First-principles data

Formula  Space group  Functional  Result  lab value
aphthitalite (tripotassium sodium disulfate)  -  DFT-HSE06  electronic permittivity 2.19; lowest optical vibration at Γ 43 cm⁻¹; highest vibration at Γ, with the longitudinal shift 1267 cm⁻¹  -
potassium perrhenate (KReO4)  No. 88  DFT-r2SCAN  electronic permittivity 2.64; lowest optical vibration at Γ 56 cm⁻¹; highest vibration at Γ, with the longitudinal shift 998 cm⁻¹  -
Li3In  No. 123  DFT (LDA)  density 3.30 g/cm³; states at Fermi level 0.40 per eV per atom  -
CuAu-ordered Ga0.5Al0.5As  No. 115  optB86b-vdW  volume 23.1 Å³/atom  -
mercurous tungstate (Hg2WO4)  No. 15  DFT-HSE06  calculated band gap 2.79 eV  -
Na2Hg3SnBi4  No. 8  DFT-r2SCAN  width of the hyperbolic range of photon energy 0.00 eV; chroma C* 2; lightness L* 78; redness a* -1; yellowness b* -1; share of sunlight that a flat surface absorbs 50 %  -
YC2  Cmcm  DFT-r2SCAN  formation energy -0.33 eV/atom  YC2 (tetragonal, I4/mmm): formation enthalpy -113 kJ/mol (298 K)
Ba2ZnN2  No. 139  r2SCAN+rVV10  shear modulus 25 GPa; Young's modulus 67 GPa  -